Computed values

substrate-free 1L 2H-MoTe<sub>2</sub> with one Os adatom | HSE06 (remark: the same atoms are lower as another defect; such sites, shapes and spins missed their lab check) | out-of-plane height of Os above the monolayer's outer atomic plane in the 0 charge state 1.07 Å | Bader (QTAIM) charge of the Os atom, q = 0 -0.32 e | total spin magnetisation (q = -1) 1 μ_B | separation between the Os atom and its closest neighbour, Te, for q = -1 2.46 Å | out-of-plane height of Os above the monolayer's outer atomic plane in the -1 charge state 1.07 Å | Bader (QTAIM) charge of the Os atom, q = -1 -0.45 e